Computed values

Within HSEsol, the (0 1 0) surface of Hg<sub>2</sub>ZnTe<sub>3</sub> (space group Imm2) (film thickness 20.6 Å) is found to have a calculated smallest valence-to-conduction band gap at the same k-point of 0.853 eV. Measurements on Ni2GeO4 (Fd-3m) find an ordered moment of 2.2 μB (spinel, for Ni, neutron diffraction). Within PBE+U, spinel nickel germanate (remark: doubtful) is found to have a maximum site-projected spin moment of 1.786 Bohr magnetons. Within GGA-PBEsol, Sb at the Ti position (site 2 of 2) in HfZrTi<sub>2</sub>O<sub>8</sub> (space group Pm) (1 out of 4) is found to have a cell length a of 6.079 Å, a b-axis length of 3.878 Å, a unit-cell parameter c of 9.551 Å, a ⟨d⟩ from the doped site to its 5 NNs of 2.056 Å and a lattice volume change on a per-atom basis of 0.867 %. Re at the W position (site 1 of 2) in ordered Mo<sub>0.25</sub>W<sub>0.75</sub>S<sub>2</sub> (space group Imm2) (1 out of 6) was studied in r2SCAN+rVV10 (remark: doubtful: it includes the strain energy of another functional's geometry), where its energy of substitution equals 1.75 eV. Within PET-MAD-S 1.6+D3(BJ) (machine-learned potential), Cd<sub>2</sub>ZnS<sub>3</sub> (space group C2) is found to have a volume of 22.9 Å³/atom. Measurements on bulk SiC (3C, F-43m) find a band gap of 2.36 eV (approximate). Within r²SCAN, the (1 1 0) surface of zinc-blende silicon carbide (film thickness: 10.8 Å, termination: H) is found to have a calculated E<sub>gap</sub> of 2.18 eV. Within GGA-PBEsol, In2BAs3 (space group Imm2) is found to have a density of states within about 0.2 eV of the Fermi energy of 0.032 states/eV per atom. Within HSE06@PBE, the (1 0 0) surface of ordered Ge<sub>0.5</sub>Si<sub>0.5</sub>O<sub>2</sub> (space group Cmmm) (film thickness 9.1 Å) is found to have a VBM depth below vacuum of 9.19 eV. A sheet of AgSO3F (space group C2/m) (2 layers) was studied in PBE+D3(BJ), where its VBM depth below vacuum equals 6.76 eV. When bulk In2Ge2O7 (C2/m) is measured, the band gap is 4.43 eV. Within optB88-vdW, the (1 1 0) surface of thortveitite-type indium germanate (film thickness 16.0 Å) is found to have a calculated smallest valence-to-conduction band gap at the same k-point of 1.582 eV. A sheet of ScSbSe2Te (space group R3m) (1 layer) was studied in LDA, where its calculated smallest valence-to-conduction band gap at the same k-point equals 0.638 eV. The (1 0 0) surface of barium carbonate (BaCO<sub>3</sub>) (space group C2/m) (film thickness 10.1 Å) was studied in GGA-PBEsol, where its average nearest-neighbor distance equals 1.558 Å, its film thickness (nucleus to nucleus) equals 8.585 Å and its minimum nearest-neighbour distance equals 1.265 Å.